Cu2SiO4 [I-42d], biaxially strained by +0.8% in the (001) plane; r2SCAN+D4; average DOS within approximately ±0.4 eV of the Fermi level: 0.415 states/eV per atom; spin polarization P close to the Fermi level: -78.53 %; max. atomic spin moment ms: 0.703 Bohr magnetons; ΔE vs. the undeformed cell: 0.331 meV/atom; half-trace of the in-plane stress tensor (compression negative): 0.507 GPa
WMo2 [Fmmm]; rev-vdW-DF2; average DOS within approximately ±0.4 eV of the Fermi level: 0.608 states/eV per atom
Mg3Al [Fmmm]; rev-vdW-DF2; average DOS within approximately ±0.4 eV of the Fermi level: 0.424 states/eV per atom
TaCu3 [P4/mmm]; vdW-DF-cx; average DOS within approximately ±0.4 eV of the Fermi level: 1.361 states/eV per atom